Computed values

surface decomposition of SiClF2* to SiF2* + Cl* on the Si termination of TiSi2(111) in the C54 phase; harmonic transition-state theory on rev-vdW-DF2 (remark: this method missed its lab check on barriers; the saddle has no imaginary mode on a rigid slab); log₁₀ of the forward rate constant k_f (s⁻¹) at 200 °C 9.6; log₁₀ of the forward rate constant k_f (s⁻¹) at 300 °C 10.2; log₁₀ of the forward rate constant k_f (s⁻¹) at 400 °C 10.5; log10(k_rev/s⁻¹) at 300 °C, per site at unit coverages 11.6
MgO, Ba substituting for Mg, neutral; r2SCAN; onsite force constant Φ_ii of the barium atom along any direction 19.4 eV/Å²
substrate-free ZrO2 film with a thickness of 5 cation layers, cut parallel to the (111) plane of the polar Pca21 crystal, polar axis c, at -3% biaxial strain, bare, faces named by its polarization as cut; r²SCAN+rVV10 (remark: not checked against measurements; the film left that phase as it relaxed, and what it became depends on the search); mean Bader charge of the cations in cation layer 1 from the face the polarization points toward 2.68 e; mean Bader charge of the cations in cation layer 2 from the face the polarization points toward 2.69 e; mean Bader charge of the cations in cation layer 3 from the face the polarization points toward 2.69 e; mean Bader charge of the cations in cation layer 4 from the face the polarization points toward 2.69 e; mean Bader charge of the cations in cation layer 5 from the face the polarization points toward 2.68 e
amorphous Si2N2O, one Ar atom, at one cell's lowest site, centred 2.67 Å from the nearest atom of the undisturbed glass, closest contact Ar to O 2.79 Å; r²SCAN on r²SCAN+rVV10 geometries (remark: not checked against measurements; a learned potential made the glass); dissolution energy (referenced to the free gas, negative if favorable) 0.41 eV